DFT results

Calculations on FeNi3 in I4/mmm with SevenNet-l3i5 (machine-learned potential) yield a C44 of 111.0 GPa, a Hill-averaged Poisson ratio of 0.304, a polycrystalline longitudinal elastic wave velocity v_l of 5.412 km/s, a S-wave velocity of the polycrystalline material of 2.872 km/s and an elastic-constant Debye temperature T_D of 430.2 K. In the lab, FeNi3 (phase not stated) shows a Debye temperature of 400 K (calorimetric, approximate value, specific heat). With GGA-PBEsol, we obtain for ordered VSi0.5Ge0.5 in Pmc21 a crystallographic density D_x of 6.185 g/cm³, an average nearest-neighbor distance ⟨d_NN⟩ of 2.443 Å, an a-axis length of 3.851 Å, a unit-cell edge length b of 4.774 Å, a lattice constant c of 5.918 Å and a V-site bond length averaged over the 7 nearest neighbours of 2.532 Å.